First-principles data

GGA-PBEsol gives the C interstitial solute at the 86° (8 -9 1 5)/(4 -3 -1 -15) asymmetric GB in hcp-Ru (site ranked 2 of 84 from the most stable by a learned potential, 0.97 solute atoms per nm²) (remark: not checked against measurements) a segregation energy from its most stable site in bulk Ru (negative if bound) of -1.54 eV.